[RPBE on rescaled rev-vdW-DF2 geometries] substitutional Ag at a lattice site 4.5 Å below the stepped Rh(211) surface (remark: the same calculation in rev-vdW-DF2 missed its lab check on pure metals): E_f(Ag_Rh) with respect to solid Ag and Rh = 1.17 eV
[r2SCAN+rVV10] wurtzite-structure GaN containing 4.17 at.% calcium and 2.08 at.% niobium relative to total cations, 0 GPa, one Ga45Ca2NbN48 quasirandom supercell, spatially uniform +P to −P switching through P6_3/mmc (remark: not checked against measurements): transition-state energy for polarization switching, relative to the initial polar state = 424.0 meV per formula unit, energy of the switched state relative to the initial state, with the dopant sites unchanged = 0.8 meV per formula unit, c-axis spontaneous polarization, half the polarization change on switching = 130.9 μC/cm2
[scalar-relativistic r2SCAN] isolated O⁰–Cd⁰ atom pair, lowest electronic state found, relative to the separated-atom limit (remark: not checked against measurements): pair potential V(r) at r = 1.1 Å = 33.20 eV, pair potential V(r) at r = 1.2 Å = 19.59 eV, pair potential V(r) at r = 1.3 Å = 10.99 eV, pair potential V(r) at r = 1.4 Å = 5.635 eV, pair potential V(r) at r = 1.5 Å = 2.383 eV, pair potential V(r) at r = 1.6 Å = 0.502 eV
[rev-vdW-DF2] atomic silicon adsorbed on ruthenium (10-15): net charge of the adsorbed species by Bader analysis = 0.29 e, work function change upon adsorption at one adsorbate per 1.35 nm² = 0.04 eV, top harmonic vibrational frequency of the adsorbed species = 294 cm⁻¹
[B2GP-PLYP-D3(BJ)//ωB97X-D3(BJ)] the gas-phase dissociative electron attachment e⁻ + SiF2(OH) → SiF(OH) + F⁻ (remark: not checked against measurements): E_th (thermochemical, 0 K) = 1.17 eV
[PBEsol] monoclinic (P21/c) HfO2 with Al on 12.5% of the cation sites and compensating vacancies on 3.12% of the O sites, with the dopants filling adjacent cation planes in turn, normal to the polar phase's a axis, σ = 0, Hf28Al4O62 supercell (remark: not checked against measurements): average high-frequency dielectric constant ε_∞ = 4.74
[HISS] zinc-blende SiGe (F-43m), Pt on Si's site, an ordered alloy, net spin 2 μB at charge 0 and 1 μB at charge -1 (remark: the same atoms are lower as another defect; the spin is unsure; this method missed its lab check): (-1/0) thermodynamic transition level above the valence band edge = 0.81 eV, (-1/0) thermodynamic transition level below the conduction band edge = 0.54 eV
[PBEsol] D022 HfGa3 (I4/mmm): lattice constant a = 3.844 Å, cell length c = 8.9549 Å [experiment: a = 3.88 Å (TiAl3 type (DO22))]